First-principles data

gas-phase reaction SiF2(CH3)2 → C2H6 + SiF2 by r2SCAN+rVV10//PBE0-D3(BJ) (remark: not checked against measurements) => reaction enthalpy at 298 K 233.1 kJ/mol
zinc oxide ZnO (#186), I2 stacking fault on (0001) by r2SCAN meta-GGA (remark: this method missed its lab check) => fault energy 68.4 mJ/m², fault energy before relaxation 69.1 mJ/m²
a-Si3N4 (4.3 F nm⁻², 4.3 NH nm⁻²), etch step (*N)SiF3 + HF(g) + HF(g) → *NH + HF(g) + SiF4(g) (HF breaking the last Si-N back bond, with a second HF as the proton's relay; once the site has reacted with 2 HF), at the silicon atom originally bound to fluorine at 1.57, 1.57 and 1.58 Å and to nitrogen at 1.68 Å, with the 1.68 Å bond being cleaved, 1.16 nm² slab model by HSE06-D3(BJ)//r2SCAN+rVV10 (remark: r2SCAN+rVV10 missed its lab check on barriers; a higher saddle may lie on the way; a lower adsorbed state, with the proton already passed, may exist; its edge-sharing tetrahedra may be unusually reactive; one patch of a glass that a learned potential made; one site of one small amorphous model; the reference surface relaxed to a lower form; the surface is metastable, as it has a lower form) => activation barrier (from the adsorbed state) 1.12 eV
non-crystalline In–Ga–Zn oxide with [In]:[Ga]:[Zn] = 2:2:1, In atom (neighbours O at 2.07, 2.08, 2.09, 2.20 and 2.23 Å; nearest metal Ga at 2.95 Å; 3.64 Å from the defect) at interstitial H (charge +1; as a hydroxyl; nearest metals In at 2.4 Å, In at 2.6 Å, Ga at 2.7 Å, In at 3.1 Å and In at 3.3 Å) by r2SCAN ΔSCF (remark: not checked against measurements; a learned potential made the glass; includes a lasting rearrangement of the glass; without the cell's charged background, about 0.2 eV higher per unit of positive charge) => core-level In 3d binding-energy shift (relative to its element's mean in the defect-free film) 0.17 eV
aqueous cleavage of the Si-O bond of SiF2-O in the ring SiF2O(SiH2O) (a cluster model of strained SiO2) by F⁻, 3 additional explicit water molecules, 1 M etchant, associative pathway, not the lowest path found by PBE0-D3(BJ)/SMD//B3LYP-D4 (remark: this method missed its lab check; rough, as a constrained structure stands in for a saddle) => Gibbs energy barrier at 25 °C (largest rise from the reactants or any minimum reached first) 51.3 kJ/mol
Ru (0001), bare, reaction MoCl5 → MoCl4* + Cl* at a full inhibitor layer of bis(dimethylamino)dimethylsilane (bound by SiMe2(NMe2)2 → SiC6H17N2* + ½ H2; 1.9 per nm²), in-plane cell area 1.57 nm² by rev-vdW-DF2//r2SCAN+rVV10 (remark: not checked against measurements; an unconfirmed saddle; the inhibitors move aside, over an unknown barrier) => transition-state energy (relative to the separated reactants) -3.91 eV, shift of the transition-state energy by the inhibitor (inhibited less uninhibited surface, each at its best site) 1.17 eV
Si(001)-(2×1):H with one Ge atom immediately below the reaction site, which is itself not part of the H coverage, reaction Ge2H6(g) → GeH3* + GeH3* (dissociative adsorption) at the two atoms of one dimer (bare Si and bare Si), in-plane supercell area 2.36 nm² by rev-vdW-DF2//r2SCAN+rVV10 (remark: not checked against measurements) => adsorption energy before reaction (negative if bound) -0.50 eV, reaction energy (from the separated reactants to the product) -2.46 eV
zinc-blende GaAs, Fe dopant on a Ga site, neutral charge state, spin magnetic moment 5 μB by HSE06 hybrid DFT (remark: its small supercell probably lowers the symmetry) => distance from Fe to As (the 4 nearest As) 2.45 Å, stretching force constant between Fe and As (the 4 nearest As) 5.6 eV/Å²
gas-phase reaction SnF4(py) → SnF4 + pyridine, py: pyridine by CCSD(T)//PBE0-D3(BJ) (remark: not checked against measurements) => bond dissociation enthalpy at 298 K 125.1 kJ/mol
low-density a-InGaZnO4 (ρ = 5.53 g/cm³), Ga atom (with a share of the trapped electrons; neighbours O at 1.86, 1.87 and 1.94 Å; nearest metal In at 2.76 Å; 1.69 Å from the defect) at an O vacancy (charge 0; the missing O was bonded to 2 In and 2 Ga; nearest metals Ga at 1.7 Å, In at 1.8 Å, In at 2.4 Å, Ga at 2.5 Å and In at 3.3 Å) by LAK ΔSCF on r2SCAN geometries (remark: not checked against measurements; a learned potential made the glass) => core-level Ga 2p binding-energy shift (relative to its element's mean in the defect-free film) -0.48 eV
hydrogenated amorphous silicon carbonitride (a-SiCN:H, 39 at.% H, Si36N22C28H54 cell), reaction Si-N + NH3 → Si-NH2 + H-N of one molecule with one Si-N bond, local environment of one bond chosen for a low-lying saddle point: length 1.77 Å, target Si attached to 2 N and 2 C, departing N attached to 1 H and 2 Si at 116° and 118° relative to the bond by PBE0-D3(BJ) on r2SCAN+rVV10 geometries (remark: not checked against measurements; the glass is a bond-switching model) => energy of the molecule beside the bond before it reacts (relative to the free gas and the empty glass) -0.45 eV
initially clean Cu(110) after adsorption of 11.2 Cl atoms per nm², reaction HCl(g) → Cl(surface) + 1/2 H2(g), 0.72 nm² slab cell by rev-vdW-DF2//r2SCAN+rVV10 (remark: r2SCAN+rVV10 missed its lab check; a rebuilt layer, which a real surface needn't reach) => mean reaction energy (from zero up to this coverage) -0.82 eV
surface reaction CHNH2_ads → CNH2_ads + H_ads on single-crystal Ni(111) by optB88-vdW//rev-vdW-DF2 (remark: not checked against measurements) => reaction energy (each species adsorbed separately) -0.62 eV
diamond cubic Si, complex formed by a substitutional Sn impurity and Na at an interstitial site, charge +1, atom: Si with 3 Si at 2.31 to 2.42 Å, 1 Na at 2.54 Å and 1 Sn at 2.62 Å, 2.5 Å from the defect by HSE06 ΔSCF on r2SCAN geometries (remark: such values missed their lab check; one k-point can split like atoms by about 0.3 eV; the frozen core may make Si's shifts 10 to 20% too large) => core-level Si 2p binding-energy shift (relative to the perfect crystal) 0.35 eV
Ru_i in amorphous Ir45Ta55, seeded in the largest open-volume sites and relaxed, site-averaged by PBEsol on r2SCAN geometries (remark: the same calculation in r2SCAN missed its lab check; a learned potential made the glass; single hops understate the barrier to diffusion) => barrier of the easiest single hop 1.48 eV
amorphous phase of Hf2Si2O5N2, reaction Hf-O + H2O → Hf-OH + H-O of one molecule with one Hf-O bond, for one 2.21 Å Hf–O bond chosen for its low-energy transition state, attacked Hf coordinated by 6 O, leaving O by 3 Hf, Hf–O–Hf angles 99° and 137° to that bond by r2SCAN on r2SCAN+rVV10 geometries (remark: the same calculation in r2SCAN+rVV10 missed its lab check on reaction energies; a learned potential made the glass; other bonds change too; the search is unsure in glasses with a metal; the attacked bond doesn't fully break) => reaction energy (from the free gas and the empty glass, negative if favourable) -1.60 eV